Computed values

DFT (r2SCAN) gives the Ti-Co-Pd-Zn compound TiCoPdZn [P4mm] a plasma frequency of 4.33 eV, a rms Fermi velocity of 4.96 ×10⁵ m/s, a resistivity times mean free path of 13.5 ×10⁻¹⁶ Ω m², a lowest plasma frequency of 3.49 eV, a highest plasma frequency of 4.69 eV and a resistivity times mean free path along best axis of 12.1 ×10⁻¹⁶ Ω m².